Simulation summary

bare W(110), F atom (in CF; bonded to C) of reacted CF2 (split into CF (on W) and F (on W)), coverage 0.88 per nm² / r2SCAN on r2SCAN+rVV10 geometries (remark: other products may be lower) / F Bader charge (ground state) -0.66 e / Bader charge of F with the core hole (hole charge included) 0.00 e / adsorbate's uptake of Bader electrons in response to core ionisation (overstates the charge transfer) 0.78
missing In atom near the interface of amorphous HfO2 with amorphous In2O3, 3.0 Å into the a-In2O3 from interface 1 / HISS (remark: one site in one model; a metastable level in HSE06; includes a wider rearrangement of the stack; the same calculation in HSE06 missed its lab check) / (0/-1) charge transition level above the VBM of amorphous In2O3 1.87 eV
decomposition of surface-bound Mo(CH2CHCHCH2)3 to surface-bound Mo(CH2CHCHCH2)2(CH2CHCCH2) and H on Mo(110) with 11.4 coadsorbed O atoms per nm², supercell area of 1.75 nm² / RPBE//rev-vdW-DF2 (remark: the layer has a lower arrangement that the search missed; the barrier may be far too high, as the path may not begin at the reactant's lowest pose; the layer rearranges into a higher form than its reference, and a lower one may exist; the clean surface was searched harder than the layer; it binds differently on the clean surface) / transition-state energy relative to that on the clean surface, both referenced to the gas phase 3.85 eV
Sb-doped α-Ga2O3 (space group R-3c), 1.56% Sb on the Ga sublattice, 6.5×10²⁰ cm⁻³, periodic charge-neutral doping, pristine r2SCAN lattice constants, SOC not included / LAK on r2SCAN geometries (remark: not checked against measurements; the conduction band edge is ill-defined) / change in energy on doping of the lowest level arising from the conduction band edge splitting -1.238 eV / spectral weight of the lowest level formed by splitting of the conduction band edge E_c 20 % / E(2nd-lowest split CBM level, doped) − E_CBM(undoped) 0.222 eV / CB-edge spectral weight in the 2nd-lowest split level 79 %
the reaction cyclo[CCH2CH2CHCHCH2CH2CH]* + O* → cyclo[CCH2CH2CHCHCH2CHCH]* + OH* on Rh(100) / harmonic transition-state theory on RPBE//rev-vdW-DF2 / log10 of the site-normalized forward rate constant in s⁻¹ at unit coverages, 200 °C 1.7 / log10 of the site-normalized forward rate constant in s⁻¹ at unit coverages, 300 °C 3.6 / log10 of the site-normalized forward rate constant in s⁻¹ at unit coverages, 400 °C 4.9 / base-10 logarithm of the per-site reverse rate constant in s⁻¹ at 300 °C and unit coverages -1.4
oxygen vacancy (V_O) in the vicinity of the β-Ga2O3(-201)/amorphous SiO2 interface, 5.1 Å into the amorphous SiO2 from interface 1, total charge 0, reaction: Si-Si + H2O → Si-OH + H-Si / r2SCAN+rVV10 (remark: one path at one site in one model; an end point may not be fully relaxed; the path dips below its end; not checked against measurements) / activation energy for the reverse reaction, E_a,r 2.60 eV / energy difference between final and initial states, E_f − E_i -1.34 eV
aqueous Si(SiH3)2F-SiH3 + H2O reaction assisted by H3PO4 (Si–Si cleavage in a cluster model of silicon), 3 added explicit waters, c(etchant) = 1 mol/L, along the associative path / ωB97M-V/SMD//B3LYP-D4 (remark: this method missed its lab check) / electronic energy ΔE of the prereaction complex referenced to the free reactants -43.8 kJ/mol / electronic energy of the first transition state (Si–O bond formation with 2 hydrogen transfers) with respect to the isolated reactants 30.0 kJ/mol / electronic energy of the first intermediate (adduct) relative to the separated reactants 13.8 kJ/mol / E_el(TS2, Si–Si breaking) − E_el(separated reactants) 61.9 kJ/mol / electronic energy change from the isolated reactants to the second intermediate (bond cleaved, center bearing a new group) 56.6 kJ/mol / ΔE_elec of the third TS (2 H transfers) relative to the isolated reactants 62.5 kJ/mol
diamond-cubic Ge in Fd-3m, S on Ge's site, charge +2, no free-carrier scattering, 1e20 defects/cm³ / PBEsol (partly with r2SCAN force constants) + T-matrix and Boltzmann transport (remark: the same calculation in r2SCAN missed its lab check on dopants that give free carriers; from a small supercell, whose images affect the defect strongly; the host's gap nearly or wholly closes in this functional; the force constants are rough; sensitive to a small gap between the defect's levels) / κ_L (300 K, boundary MFP 20 nm) 6.28 W/(m K) / κ_L (300 K, boundary MFP 100 nm) 12.5 W/(m K) / κ_L (300 K, boundary MFP 1000 nm) 22.6 W/(m K)
monoclinic Ga2O3, magnesium–beryllium complex (MgGa–BeGa), lowest-energy configuration for each charge state / HSE06 hybrid DFT (remark: not checked against measurements) / minimum principal component of the elastic dipole tensor for q = 0 (positive = expansive) -1.4 eV / middle principal value of the elastic dipole tensor P_ij at q = 0 (positive = expands the crystal) 0.3 eV / largest principal value of the elastic dipole tensor in charge state 0 (positive for lattice expansion) 2.6 eV
HfO2(-111) (monoclinic, hydroxylated, 2.3 terminal OH nm⁻² + 2.3 bridging OH nm⁻²), C atom (bonded to H, 2 C and Hf; one of 10 alike) of intact adsorbed HfCp2Cl2, coverage = 0.76/nm2 / HSE06 ΔSCF on r2SCAN+rVV10 geometries (remark: its lab check passed, but had no case like this) / C 1s core ionization energy (relative to the vacuum level of the surface with no adsorbate, calibrated using one experimental peak) 289.70 eV
unpassivated Si(111)-2×2 surface with silicon adatoms, reaction In(CH3)3(g) → In(CH3)2* + CH3* (dissociative adsorption; In(CH3)2 goes to the Si rest atom and CH3 to the Si adatom) at an adatom and the nearest rest atom (bare Si and bare Si), 1.54 nm² supercell / transition-state theory on rev-vdW-DF2//r2SCAN+rVV10 (remark: r2SCAN+rVV10 missed its lab check on barriers) / log₁₀ of the first-order rate constant for reaction from the adsorbed state, in s⁻¹, at 400 °C 12.0 / log₁₀ of the first-order rate constant for reaction from the adsorbed state, in s⁻¹, at 600 °C 12.1 / log₁₀ of the first-order rate constant for reaction from the adsorbed state, in s⁻¹, at 800 °C 12.2 / log₁₀ of the first-order rate constant for reaction from the adsorbed state, in s⁻¹, at 1000 °C 12.2
bond scission step CH2C(O)CHCCH* → CH2CCHCCH* + O* on the Al/Ir-terminated (110) facet of IrAl decorated with Al adatoms at 11.7 nm⁻², supercell area of 1.02 nm² / harmonic transition-state theory on RPBE//rev-vdW-DF2 (remark: the surface itself rearranges) / log10 k_f(200 °C) in s⁻¹ 0.4 / log10 k_f(300 °C) in s⁻¹ 2.8 / log10 k_f(400 °C) in s⁻¹ 4.5
amorphous SiO2 with 4.1 OH per nm², N atom (in C6H18N3Sn; bonded to 2 C and Sn; one of 3 alike) of the adsorbed product of the step O-H* + Sn(NMe2)4 → O-Sn(NMe2)3* + HNMe2, coverage 0.69 per nm² / r2SCAN+rVV10 (remark: one small patch, and a learned potential made the glass; the surface is metastable, as it has a lower form; the product may have lower forms) / N-C bond distance 1.46 angstrom / N-Sn bond distance 2.00 angstrom / z − z(top heavy atom of the adsorbate-free surface) -0.4 angstrom
a-InZnO (In:Zn = 1:5), Zn atom (bonded to 4 O; 2.61 Å from the defect) at an O vacancy holding two H (charge 0; as two H on metals; the missing O was bonded to 2 In and 2 Zn; nearest metals Zn at 2.1 Å, Zn at 2.1 Å, In at 2.2 Å, In at 2.8 Å and Zn at 3.2 Å) / r2SCAN meta-GGA (remark: not checked against measurements; a learned potential made the glass; with the core hole its sign may differ) / initial-state contribution to the Zn 1s binding energy shift from the average over Zn atoms in the defect-free film -0.52 eV / Zn 1s binding energy shift without final-state effects, relative to the same atom in the absence of the defect -0.19 eV
CH3C(CH)CH2* → CH3CCH2* + CH* on the Al/Cu-terminated η2-CuAl(001) surface, indexed with b < c < a / RPBE//rev-vdW-DF2 / energy barrier for the surface reaction from the adsorbed initial state 2.53 eV
reactant complex of the gas-phase oxidative addition Cu(hfac) + H2O → CuH(hfac)(OH), singlet; hfac: hexafluoroacetylacetonate / PBE0-D3(BJ)//ωB97X-D3(BJ) (remark: not checked against measurements) / H − H(separated reactants) at 298 K -77.8 kJ/mol
polar orthorhombic (Pca21) Hf0.5Zr0.5O2, clamped to the polar phase's (101) plane at +1% biaxial strain, in its own lowest orientation, one quasi-random Hf16Zr16O64 cell / r2SCAN+rVV10 (remark: not checked against measurements) / shortest lattice parameter of the pseudocubic cell 5.053 angstrom / intermediate pseudocubic lattice parameter 5.090 angstrom / longest pseudocubic axis 5.272 angstrom
monoclinic O2Zr in #14, nitrogen–lanthanum complex (NO–LaZr), charge +3, spin 1/2, on the O site with 3 Zr at a mean 2.09 Å, about C1 symmetry, nucleus: La with 6 O at 2.21 to 2.43 Å and 1 N at 3.00 Å, part of the defect, 3.0 Å from the atom with the most spin / r2SCAN on HSE06 geometries / site spin magnetisation (Voronoi-cell integration) -0.001 electrons
amorphous 1:2:1 indium-gallium-zinc oxide, 13 O atoms (those within 4 Å of the defect) at an O vacancy (charge 0; the missing O was bonded to 2 In, 1 Ga and 1 Zn; nearest metals Zn at 1.7 Å, In at 2.1 Å, In at 2.1 Å, Ga at 2.5 Å and In at 3.3 Å) / r2SCAN meta-GGA (remark: not checked against measurements; a learned potential made the glass) / average initial-state O 1s core-level binding energy shift relative to the same atoms in the defect-free structure 0.00 eV
reaction HI* → H* + I* on Ir(111) precovered with 1.9 hfac per nm², 1.61 nm² cell, hfac: hexafluoroacetylacetonate / r2SCAN+rVV10//rev-vdW-DF2 (remark: not checked against measurements) / ΔE_rxn (species adsorbed separately) -1.81 eV
gaseous Te(NH2)(NHtBu), name: amido(tert-butylamido)tellurium / G0W0@ωB97X-D3(BJ)//ωB97X-D3(BJ) (remark: not checked against measurements) / binding energy of occupied level 14, counted from the highest, with levels of like energy grouped 18.2 eV / binding energy of occupied level 15, counted from the highest, with levels of like energy grouped 19.5 eV / binding energy of occupied level 16, counted from the highest, with levels of like energy grouped 22.4 eV / binding energy of occupied level 17, counted from the highest, with levels of like energy grouped 24.3 eV / binding energy of occupied level 18, counted from the highest, with levels of like energy grouped 26.4 eV / binding energy of occupied level 19, counted from the highest, with levels of like energy grouped 27.5 eV
AsGa, vacancy–zinc complex (VAs–ZnGa), total magnetic moment 0 μB for q = 0 and 1 μB for q = -1, metastable configuration at q = 0 / DD-r2SCAN (remark: one charge is never the lowest (negative U); other motions may carry the capture; such barriers missed their lab check, and real ones can be far lower) / E_b (Marcus), hole capture, q = -1 0.20 eV
(100)-oriented freestanding β-Ga2O3 (C2/m) film 6 cation layers thick, orientation referred to a 12.2 × 3.0 × 5.8 Å cell, 2×1 in-plane repeat, clean slab, 1 Sc replacing Ga per 35 Å² lateral cell, dopants in the central slab layers / r2SCAN+rVV10 (remark: not checked against measurements) / solution energy (taking up bixbyite Sc2O3 and giving off β-Ga2O3) 0.336 eV per Sc / absolute difference in vacuum-level step between the doped and undoped films 0.16 eV
fluorinated wurtzite ZnO(10-10), with 11.9 F per nm², ligand transfer F* + B(NMe2)3 → NMe2* + BF(NMe2)2, which hands NMe2 to a top Zn atom (originally bonded to 4 F and 1 O), 1.34 nm² cell / RPBE//r2SCAN+rVV10 (remark: not checked against measurements; other bonds change too; the product has a lower form; the surface is metastable, as it has a lower form) / ΔE (separated reactants → separated products) 0.56 eV / reaction energy of the product desorption step -0.04 eV